DFT results

| Crystal | Symmetry | System | Theory | Result | measured |
|---|---|---|---|---|---|
| Cu2 Mo1 Pt3 | P4/mmm, no. 123 | +1% equibiaxial strain in (001) | PET-OMAD-S (machine-learned potential) | energy relative to the unstrained cell 1.876 meV/atom; mean in-plane stress, positive in tension 2.138 GPa | - |
| CsCl-type cobalt monosilicide | - | uniaxial strain ε = +1.6% along [001] | r2SCAN | density 6.824 g/cm³; mean distance to the nearest neighbour 2.396 Å; shortest distance from Co to its first shell of neighbours 2.396 Å; longest distance from Co to its first shell of neighbours 2.396 Å; mean transverse strain -0.559 % | unstrained CoSi (P213): density = 6.58 g/cm³ |